Computed values

DFT-PBEsol predicts that AgCu$_3$(001) surface (Imma, no. 74) (7.4 Å film) has a work function of 4.53 eV.